(0001) surface of titanium carrying 7.6 F per nm² on the terrace, etch step *TiF + *F → TiF2(g) (the Ti is an adatom, and takes F from the terrace), 1.19 nm² cell
functional: r2SCAN+rVV10
remark: r2SCAN+rVV10's magnetism here may be an artefact
Ti-F distance at the transition state (a bond that the reaction forms): 2.60 Å
Ti-F distance at the transition state (a bond that the reaction breaks, shorter of two): 2.08 Å
Ti-F distance at the transition state (a bond that the reaction breaks, longer of two): 3.05 Å
lower bound on the transition state's imaginary frequency: 168 cm-1

aqueous conversion of [Co(C4H4O6)(H2O)3] (octahedral, quartet, ligand bound by 1 alcohol OH and 2 carboxyl O, protonated at alcohol O and coordinated alcohol O) to [Co(C4H4O6)(H2O)5] (octahedral, quartet, ligand bound by 1 carboxyl O, protonated at alcohol O ×2), balanced by liquid water; ligand, in any protonation state: L-tartrate
functional: PBE0-D3(BJ)/SMD//B3LYP-D4 with no outer waters
remark: not checked against measurements
standard Gibbs energy change at 25 °C: 7.2 kJ/mol

amorphous SiO2 with 4.1 OH per nm², reaction O-H* + HfCp(OMe)3 → O-Hf(C5H5)(OMe)2* + MeOH (HfCp(OMe)3 = (cyclopentadienyl)trimethoxohafnium) at a full inhibitor layer of (dimethylamino)trimethylsilane (bound by SiMe3(NMe2) + H* → SiC3H9* + C2H7N; 2.8 per nm²), 1.45 nm² cell
functional: r2SCAN+rVV10
remark: one patch of a glass that a learned potential made; the slab has a lower form
Bader charge of the reacting H atom at the transition state: 0.64 e
Bader charge of the reacting Hf atom at the transition state: 2.54 e

the reaction CH3C* + O* → CH2C* + OH* on Ru(0001)
functional: harmonic transition-state theory on r2SCAN+rVV10//rev-vdW-DF2
remark: the same calculation in rev-vdW-DF2 missed its lab check on barriers
log10 of the forward rate constant in s⁻¹ (200 °C, per site at unit coverages): -4.3
log10 of the forward rate constant in s⁻¹ (300 °C, per site at unit coverages): -1.4
log10 of the forward rate constant in s⁻¹ (400 °C, per site at unit coverages): 0.6
log10 of the backward rate constant in s⁻¹ (300 °C, per site at unit coverages): 4.4

gaseous MnBr(CO)3⁻, doublet, anion of: bromotricarbonylmanganese
functional: B2GP-PLYP-D3(BJ)//ωB97X-D3(BJ)
remark: spin-contaminated
electronic energy of the quartet relative to the doublet: 1.08 eV

2H-WSe2 [P63/mmc], Cl on Se's site next to Cl on Se's site, 2H polytype, at the measured lattice, charge 0, atom: W with 2 Cl at 2.52 to 2.53 Å, 4 Se at 2.55 Å and 2 W at 2.92 Å, 2.5 Å from the defect
functional: HSE06 ΔSCF on r2SCAN geometries
remark: such values missed their lab check, which had only other elements
core-level W 4f binding-energy shift (relative to the perfect crystal): 0.31 eV

second transition state in the aqueous oxidation of the Si-H bond of Si(GeH3)(SiH3)(OH)-H (a cluster model of SiGe) by HO2⁻, 3 further explicit waters, etchant at 1 mol/L, multistep oxidation; at this point: H-O forms, Si-H breaks, O-O breaks and H transfer
functional: B3LYP-D4/C-PCM
Si-H distance (bond to the leaving group): 1.625 Å
magnitude of the imaginary frequency: 633 cm-1

heavily Sn-doped In<sub>2</sub>O<sub>3</sub> (Ia-3) with 3.12% substitution on the In sublattice (9.5×10²⁰ cm⁻³), periodic array of neutral dopants, site beside 6 O, at the undoped r2SCAN lattice, site symmetry -3, no spin-orbit coupling
functional: HSE06 on r2SCAN geometries
remark: this method missed its lab check; another form is close in energy, and other methods may prefer it
calculated change in the band gap (undoped host with as many electrons in jellium): -0.108 eV
rise of the absorption edge (undoped host with as many electrons in jellium): 1.134 eV
optical effective mass (undoped host with as many electrons in jellium): 0.368 m_e
unscreened plasma energy (undoped host with as many electrons in jellium): 1.89 eV

amorphous In-Ga oxide (In:Ga = 1:1), Ga atom (neighbours O at 1.79, 1.83, 1.92, 1.99 and 2.12 Å; nearest metal Ga at 2.88 Å; 2.44 Å from the defect) at interstitial H (charge +1; as a hydroxyl; nearest metals Ga at 2.4 Å, In at 2.6 Å, Ga at 2.9 Å, In at 3.0 Å and In at 3.2 Å)
functional: r2SCAN
remark: not checked against measurements; a learned potential made the glass; without the cell's charged background, about 0.2 eV higher per unit of positive charge; with the core hole its sign may differ
initial-state Ga 1s binding-energy shift (relative to its element's mean in the defect-free film): 0.10 eV
initial-state Ga 1s binding-energy shift (relative to the same atom without the defect): 0.51 eV

a 5-atom Rh cluster on monolayer MoS2, unreacted with the surface
functional: r2SCAN+rVV10
remark: this method missed its lab check
energy of the heaped or upright form less the flat-lying form: -0.48 eV

an isolated pair of neutral Ge atoms, lowest electronic state found, classical scattering by the repulsive part of the potential, Ge striking Ge at rest, by laboratory energy
functional: scalar-relativistic r2SCAN
remark: not checked against measurements
nuclear stopping cross section (at 200 eV): 366 eV Å²
nuclear stopping cross section (at 600 eV): 702 eV Å²
nuclear stopping cross section (at 2000 eV): 1320 eV Å²
nuclear stopping cross section (at 6000 eV): 2040 eV Å²

clean C54-TiSi<sub>2</sub>(001), surface Ti atom (bonded to H and 8 Si, and to C and Zn of the adsorbate; 0.1 Å above the adsorbate-free surface's top heavy atom; one of 2 alike) beside intact adsorbed ZnEt2, coverage 0.64 per nm²
functional: RPBE ΔSCF on r2SCAN+rVV10 geometries
remark: its lab check passed, but had no case like this; the thin slab distorts; the surface is metastable, as it has a lower form
core-level Ti 2p3/2 binding-energy shift (relative to the substrate's own line): 0.66 eV

the gas-phase reaction CH3CCCCH → CH2CCCCH + H
functional: r2SCAN-D4//PBE0-D3(BJ)
reaction enthalpy at 298 K: 332.4 kJ/mol

W on Si sites at the (211) twin boundary in C11b WSi<sub>2</sub>, substituting for Si 2.0 Å from the boundary plane, one antisite atom per 0.85 nm²
functional: r2SCAN
remark: not checked against measurements
segregation energy from a substitutional site in bulk WSi2 (negative if bound): -1.60 eV

polar o-phase (Pca21) Hf<sub>0.5</sub>Zr<sub>0.5</sub>O<sub>2</sub> (111) layer between two grounded Au (111) contacts, 6 cation planes thick, ordered alloy, fcc Au strained to fit the film, abrupt single-domain model, polarization counted from cubic fluorite, at the interface that the polarization points toward
functional: r2SCAN+rVV10
remark: not checked against measurements; the electrode is strained by up to 7.2%; an electrode reconstructed
distance from the film's outermost cations to the electrode's first plane: 3.24 Å
buckling of the electrode's first plane: 1.32 Å
Bader charge of the nearer half of the electrode: -1.18 e/nm²
mean Bader charge of the film's outermost O: -1.30 e
greatest height of the film's O beyond its outermost cations: 0.87 Å

free pair of neutral argon and titanium atoms, lowest electronic state found
functional: scalar-relativistic r2SCAN
highest occupied orbital energy (3 Å apart): -2.70 eV